[DFT-r2SCAN] Cd5 Se3 Te3 Zn1 (P3m1, #156), bismuth on the tellurium site (site 2 of 3), 1 in every 9 substituted: a-axis lattice constant = 4.423 Å, cell length c = 21.97 Å, average bond length at the dopant site (4 nearest neighbors) = 2.750 Å, volume change per atom = 0.426 %
[DFT-r2SCAN] Pt9 Sc2 Y1 (P4/mmm, #123), tantalum on the scandium site, 1 in every 4 substituted: a-axis lattice constant = 4.018 Å, cell length c = 12.03 Å, average bond length at the dopant site (12 nearest neighbors) = 2.793 Å, volume change per atom = -0.274 %
[DFT-r2SCAN] Pd4 Rh1 Y5 (P4/mmm, #123): a-axis lattice constant = 3.486 Å, cell length c = 17.37 Å, density ρ = 7.654 g/cc, average nearest-neighbor distance = 3.010 Å, separation of the closest pair of atoms = 2.982 Å
[DFT-r2SCAN] Nb2GaC MAX phase (P63/mmc), Pb substituting for Nb, 1 in 16: a-axis lattice constant = 3.148 Å, cell length c = 13.80 Å, average bond length at the dopant site (3 nearest neighbors) = 2.694 Å, volume change per atom = 2.493 %
[DFT-r2SCAN] CdCr2SnO6 (R3), Ga substituting for Cd, 1 in 4: a-axis lattice constant = 5.246 Å, cell length c = 13.89 Å, average bond length at the dopant site (6 nearest neighbors) = 2.079 Å, volume change per atom = -0.681 %
[DFT-r2SCAN] Ba2SrRuO6 (I4/m), P substituting for O (6-fold site), 1 in 24 (remark: not the ground state): a-axis lattice constant = 5.992 Å, cell length c = 8.929 Å, average distance from the dopant atom to the nearest neighboring atom = 2.227 Å, volume change per atom = 3.301 %
[DFT-HSE06] O7 Sn2 Sr3 (Cmcm, #63), carbon on the oxygen site (site 1 of 4), 1 in every 14 substituted: a-axis lattice constant = 20.66 Å, cell length b = 5.839 Å, cell length c = 5.764 Å, average bond length at the dopant site (2 nearest neighbors) = 2.149 Å, volume change per atom = 2.499 %
[DFT-r2SCAN] Hg3 Se1 Te2 (Imm2, #44), phosphorus on the tellurium site, 1 in every 10 substituted: a-axis lattice constant = 4.512 Å, cell length b = 13.54 Å, cell length c = 6.395 Å, average bond length at the dopant site (4 nearest neighbors) = 2.472 Å, volume change per atom = -2.572 %
[DFT-HSE06] ordered Cd0.4Zn0.6S0.4Se0.6 (R3m, #160): a-axis lattice constant = 4.072 Å, cell length c = 50.27 Å, density ρ = 4.983 g/cc, average nearest-neighbor distance = 2.456 Å, separation of the closest pair of atoms = 2.340 Å
[DFT-r2SCAN] Ga4NAs3 (Pm), P substituting for N, 1 in 4: a-axis lattice constant = 6.302 Å, cell length b = 3.834 Å, cell length c = 6.649 Å, average bond length at the dopant site (4 nearest neighbors) = 2.410 Å, volume change per atom = 3.041 %
[DFT-HSE06] Ag2 Cs2 S3 Se1 Zr1 (P1, #1): a-axis lattice constant = 6.229 Å, cell length b = 6.252 Å, cell length c = 7.794 Å
[DFT-r2SCAN] rock-salt CdS (Fm-3m, #225), selenium on the cadmium site, 1 in every 27 substituted: a-axis lattice constant = 5.473 Å, average bond length at the dopant site (6 nearest neighbors) = 2.788 Å, volume change per atom = 1.019 %
[DFT-HSE06] chalcopyrite AgAlSe2 (I-42d), Sc substituting for Al, 1 in 10: a-axis lattice constant = 6.015 Å, cell length c = 11.11 Å, average bond length at the dopant site (4 nearest neighbors) = 2.560 Å, volume change per atom = 1.231 %
[DFT-r2SCAN] MgCd2Se3 (Cm): a-axis lattice constant = 22.30 Å, cell length b = 4.297 Å, cell length c = 7.429 Å
[DFT-r2SCAN] As1 Nb1 (I4_1md, #109): a-axis lattice constant = 3.459 Å, cell length c = 11.76 Å [experiment: a = 3.452, c = 11.68 Å (As1 Nb1 type)]
[DFT-r2SCAN] ordered Ge0.9Si0.1 (I-4, #82), tin on the silicon site, 1 in every 4 substituted: a-axis lattice constant = 8.970 Å, cell length c = 5.676 Å, average bond length at the dopant site (4 nearest neighbors) = 2.591 Å, volume change per atom = 1.550 %